r²SCAN run on Ta2Nb4As3Bi3 (Cm) finished: shortest distance from Nb to its first shell of neighbours = 2.609 Å, longest distance from Nb to its first shell of neighbours = 2.882 Å